First-principles data

r²SCAN+rVV10 shifted to the HSE06 gap gives InSn(BF4)F2 in C2 a long-wavelength index of refraction of 1.63, an ε_∞ of 2.65, a 589 nm refractive index of 1.67, a zero-frequency electronic birefringence Δn(0) of 0.048, a Δn at 589 nm of 0.074 and an Abbe number (ν_d) of 18.

r²SCAN+rVV10 gives RbAgPaTe3 in Cmcm an average volume per atom of 34 Å³ per atom.

r2SCAN gives the calcium ruthenium iridium germanide Ca₂RuIrGe₂ in Ibam a Ca-site V_zz of -1.18 ×10²¹ V/m², an asymmetry parameter of the electric field gradient at Ca of 0.03, a Ca quadrupolar coupling magnitude of 1.17 MHz, a highest pure quadrupole resonance frequency of calcium of 0.250 MHz, a Ru-site V_zz of 7.00 ×10²¹ V/m² and an asymmetry parameter of the electric field gradient at Ru of 0.80.

r²SCAN+rVV10 gives the rubidium actinium plutonium telluride Rb₄Ac₃PuTe₈ in R3̄m an average volume per atom of 42 Å³ per atom.